DFT results

1. H_i defect in amorphous In-W oxide, cation ratio In:W = 5:1: DD-PBE0 (remark: a learned potential made the glass; the activation energy is too high, to judge by measurements on In-Ga-Zn oxides) sample-to-sample σ of the long-range Em referenced to the deepest site, q = +1 0.23 eV